formula & space group & expt. & functional & remark & calculated band gap [eV] \\
\hline
MnSe (manganese(II) selenide) & P6₃/mmc & MnSe (NaCl type, Fm-3m): band gap 2.5 eV & PBEsol+DMFT & not the ground state & 0.0 \\